crystal & symmetry & case & method & remark & result \\
\hline
bare (0001)-oriented slab of hexagonal La$_2$O$_3$ & - & surface O atom (bonded to 4 La; 0.8 Å below the adsorbate-free surface's top heavy atom) beside intact adsorbed acetic acid, surface coverage 0.83 nm⁻² & HSE06 ΔSCF on r²SCAN+rVV10 geometries & its lab check passed, but had no case like this; the substrate's O line converged slowly; at best metastable, as a reacted form is lower; a little less sure, as it converged slowly & core-level O 1s binding-energy shift (relative to the substrate's own line) -0.08 eV \\
all-amorphous HfO$_2$-on-Al$_2$O$_3$ stack & - & O atom (bonded to 1 Al at 1.74 Å and 2 Hf at 2.07 to 2.12 Å; 2.3 Å from the defect's centre; 0.5 Å into the amorphous Al2O3 from the interface) at an O vacancy (charge 0; 1.9 Å into the amorphous Al2O3 from the interface) in a stack & PBEsol ΔSCF on HSE06 geometries & atoms' shifts narrowly missed their lab check; one small model of the interface & core-level O 1s binding-energy shift (relative to the mean line inside the amorphous Al2O3 without the defect) -0.21 eV; initial-state part of the O 1s shift (relative to the mean line inside the amorphous Al2O3 without the defect) 0.29 eV; final-state (screening) part of the O 1s shift (relative to the mean line inside the amorphous Al2O3 without the defect) -0.50 eV \\
Al$_2$O$_3$-covered Si(001) & - & O atom (bonded to 1 Si at 1.61 Å and 1 Al at 1.76 Å with an angle of 131°; 3.0 Å from the defect's centre; 0.2 Å into the amorphous Al2O3 from the interface) at a Si dangling bond (backed by two Si and one O) with P in place of the Si (charge -1; spin moment 1 μB; 0.8 Å into the Si from the interface) in a stack & r²SCAN ΔSCF on HSE06 geometries & atoms' shifts narrowly missed their lab check; one small model of the interface; the mean of any spin-split line; includes a wider rearrangement of the stack & core-level O 1s binding-energy shift (relative to the mean line inside the amorphous Al2O3 without the defect) -1.64 eV \\
amorphous In-Zn mixed oxide with a molar In-to-Zn ratio of 1:5 & - & O atom (neighbours Zn at 1.92 Å (which has 4 O), Zn at 2.01 Å (4 O), Zn at 2.07 Å (4 O), Zn at 2.12 Å (5 O)), quenched structure 6, no defects & r²SCAN ΔSCF & not checked against measurements; a learned potential made the glass & core-level O 1s binding-energy shift (relative to its element's mean in the defect-free film) -0.07 eV \\
amorphous In-Ga-Zn oxide (In:Ga:Zn = 3:1:1) & - & O atom (of a hydroxyl; neighbours Zn at 1.97 Å (which has 4 O), In at 2.17 Å (6 O), In at 2.60 Å (6 O); H at 0.975 Å; 0.98 Å from the defect) at interstitial H (charge -1; as a hydroxyl; nearest metals Zn at 2.4 Å, In at 2.6 Å, Ga at 2.6 Å, In at 2.7 Å and In at 2.9 Å) & r²SCAN ΔSCF & a learned potential made the glass; metals trap two of the electrons, and in HSE06 such forms are almost never as stable as charge +1; includes a lasting rearrangement of the glass; without the cell's charged background, about 0.2 eV higher per unit of positive charge & core-level O 1s binding-energy shift (relative to its element's mean in the defect-free film) 1.23 eV \\
SiO$_2$ on (110)-oriented Si$_{0.75}$Ge$_{0.25}$ strained to match the silicon lattice & - & O atom (bonded to 2 Si at 1.62 to 1.64 Å with an angle of 127°; 2.3 Å from the defect's centre; 2.3 Å into the amorphous SiO2 from the interface) at an O vacancy (charge 0; 0.6 Å into the amorphous SiO2 from the interface) in a stack & r²SCAN ΔSCF on HSE06 geometries & atoms' shifts narrowly missed their lab check; one small model of the interface & core-level O 1s binding-energy shift (relative to the mean line inside the amorphous SiO2 without the defect) -0.53 eV \\
GeO$_2$-covered Ge(001) & - & O atom (bonded to 1 H at 0.96 Å and 1 Ge at 1.73 Å with an angle of 117°; bonded to the added H; 2.0 Å into the amorphous GeO2 from the interface) at interstitial H (charge -1; 2.6 Å into the amorphous GeO2 from the interface) in a stack & HSE06 ΔSCF & atoms' shifts narrowly missed their lab check; one small model of the interface; atoms move off their sites; the H stays a proton, with its electrons on the stack's own atoms & core-level O 1s binding-energy shift (relative to the same atom without the defect) 0.83 eV \\
amorphous In-Ga-Zn oxide (In:Ga:Zn = 2:3:1) & - & O atom (neighbours Ga at 1.87 Å (which has 4 O), Ga at 1.88 Å (4 O), Ga at 1.92 Å (4 O); 2.9 Å from the defect) at an O vacancy (charge 0; the missing O was bonded to 1 In and 2 Ga; nearest metals Ga at 1.6 Å, In at 1.7 Å, Ga at 2.8 Å, Ga at 3.2 Å and Ga at 3.6 Å) & HSE06 ΔSCF on r²SCAN geometries & not checked against measurements; a learned potential made the glass; includes a lasting rearrangement of the glass & core-level O 1s binding-energy shift (relative to its element's mean in the defect-free film) 1.30 eV \\
all-amorphous HfO$_2$-on-InGaZn$_4$O$_7$ stack & - & O atom (bonded to 1 Ga at 1.97 Å, 2 Zn at 1.98 to 2.06 Å and 1 In at 2.14 Å; 2.6 Å from the defect's centre; 3.5 Å into the amorphous InGaZn4O7 from the interface) at an O vacancy (charge 0; 2.7 Å into the amorphous InGaZn4O7 from the interface) in a stack & r²SCAN ΔSCF on HSE06 geometries & atoms' shifts narrowly missed their lab check; one small model of the interface & core-level O 1s binding-energy shift (relative to the same atom without the defect) -0.33 eV \\
amorphous HfO$_2$ on single-layer WS$_2$ & - & O atom (bonded to 3 Hf at 2.07 to 2.23 Å; 0.0 Å from the defect's centre; 1.6 Å into the amorphous HfO2 from the interface) at an O dangling bond (backed by three Hf) (charge -1; 1.6 Å into the amorphous HfO2 from the interface) in a stack & PBEsol ΔSCF on HSE06+D3(BJ) geometries & atoms' shifts narrowly missed their lab check; one small model of the interface & core-level O 1s binding-energy shift (relative to the mean line inside the amorphous HfO2 without the defect) -1.15 eV; initial-state part of the O 1s shift (relative to the mean line inside the amorphous HfO2 without the defect) -0.96 eV; final-state (screening) part of the O 1s shift (relative to the mean line inside the amorphous HfO2 without the defect) -0.19 eV \\
α-cristobalite SiO2(101) with 4.9 single silanols per nm² & - & O atom (in C8H21HfN2O2; bonded to H and C; accepting 2 H bonds from O, donating an H bond to O) of the adsorbed product of the step O-Hf(NEtMe)3* + glycol → O-Hf(NEtMe)2(OCH2CH2OH)* + HNEtMe (earlier: Hf(NEtMe)4 binds at O-H and loses NEtMe as HNEtMe), coverage 0.61 per nm² & r²SCAN ΔSCF on r²SCAN+rVV10 geometries & not checked against measurements; the product may have lower forms & core-level O 1s binding-energy shift (relative to O bonded to H and C in gaseous glycol, a mean over 2 such atoms) 0.20 eV; initial-state part of the O 1s shift (relative to O bonded to H and C in gaseous glycol, a mean over 2 such atoms) 1.59 eV; final-state (screening) part of the O 1s shift (relative to O bonded to H and C in gaseous glycol, a mean over 2 such atoms) -1.39 eV \\
hydroxyl-terminated beta-Ga$_2$O$_3$ (010) surface carrying 5.8 OH/nm² at terminal sites and 5.8 OH/nm² at bridging sites & - & O atom (in C4H10AlO; bonded to C and Al, and to Ga of the surface; accepting an H bond from O) of the adsorbed product of the step O-H* + AlMe2(OiPr) → O-AlMe(OiPr)* + CH4, surface coverage 0.73 nm⁻² & HSE06 ΔSCF on r²SCAN+rVV10 geometries & not checked against measurements; the product may have lower forms & core-level O 1s binding-energy shift (relative to O bonded to C and Al in gaseous AlMe2(OiPr)) -0.19 eV \\
amorphous SiO2 on amorphous InGaZnO4 (model 2) & - & O atom (bonded to 1 Zn at 1.91 Å and 2 In at 2.10 to 2.23 Å; 2.7 Å from the defect's centre; 1.5 Å into the amorphous InGaZnO4 from the interface) at Cu on Ga's site with added H (charge 0; spin moment 1 μB; 3.6 Å into the amorphous InGaZnO4 from the interface) in a stack & PBEsol ΔSCF on HSE06 geometries & atoms' shifts narrowly missed their lab check; one small model of the interface; the mean of any spin-split line; a lower structure may be missing & core-level O 1s binding-energy shift (relative to the mean line inside the amorphous InGaZnO4 without the defect) -0.56 eV \\
In-Ga-Zn oxide (amorphous, 1:1:4 metal atomic ratio) & - & O atom (of a hydroxyl; neighbours Zn at 2.04 Å (which has 4 O), Zn at 2.16 Å (6 O), Zn at 2.19 Å (4 O); H at 0.964 Å; 0.96 Å from the defect) at interstitial H (charge -1; as a hydroxyl; nearest metals Zn at 2.5 Å, Zn at 2.7 Å, Zn at 2.8 Å, Zn at 2.8 Å and Ga at 3.0 Å) & HSE06 ΔSCF on r²SCAN geometries & a learned potential made the glass; metals trap two of the electrons, and in HSE06 such forms are almost never as stable as charge +1; without the cell's charged background, about 0.2 eV higher per unit of positive charge & core-level O 1s binding-energy shift (relative to its element's mean in the defect-free film) 0.86 eV \\
In-Ga-Zn oxide (amorphous, 3:2:1 metal atomic ratio) & - & O atom (neighbours Ga at 1.82 Å (which has 4 O), Ga at 1.88 Å (5 O), In at 2.10 Å (5 O); 3.81 Å from the defect) at an O vacancy holding one H (charge -1; as H on metal; the missing O was bonded to 2 In, 1 Ga and 1 Zn; nearest metals Zn at 1.8 Å, Ga at 2.0 Å, In at 2.2 Å, In at 2.6 Å and In at 3.3 Å) & HSE06 ΔSCF on r²SCAN geometries & not checked against measurements; a learned potential made the glass; it may ionize in a larger cell; metals trap two of the electrons, and in HSE06 such forms are almost never as stable as charge +1; includes a lasting rearrangement of the glass; without the cell's charged background, about 0.2 eV higher per unit of positive charge & core-level O 1s binding-energy shift (relative to its element's mean in the defect-free film) 0.24 eV \\
HfZrO$_4$ & Pc & scandium-tungsten pair (Sc$_{Hf}$–W$_{Hf}$), polar orthorhombic phase, Hf and Zr in alternate (001) planes, charge +1, atom: O with 1 W at 1.81 Å, 1 Zr at 2.36 Å and 1 Sc at 2.38 Å, 1.8 Å from the defect & PBEsol ΔSCF on r²SCAN geometries & such values missed their lab check & core-level O 1s binding-energy shift (relative to the same site in the perfect crystal) 1.03 eV; core-level O 1s binding-energy shift (relative to the mean over O's sites in the perfect crystal) 0.80 eV \\